Bi2SeTe2, sheet, +2% uniaxial strain in its plane, at right angles to a shortest lattice vector by GGA-PBE -> effective mass of electrons 0.10 m₀
GeSe, atomically thin sheet, uniaxial Δa/a_0 = +3% at fixed transverse dimensions, with a the shortest lattice vector by GGA-PBEsol -> electron affinity (EA) 3.64 eV
Pb2CrO5 (C2/m), uniaxial ε_[100] = +1.6%, ε_⊥ = 0 by PET-MAD-S 1.6 (machine-learned potential) -> E_strain 1.002 meV/atom, uniaxial stress (tension positive) 1.219 GPa
Ru4Nb3Ti (Cmmm), uniaxially strained by -1% along [100] by GGA-PBE -> d_max from Nb to its first coordination shell 3.322 Å, mean transverse normal strain 0.389 %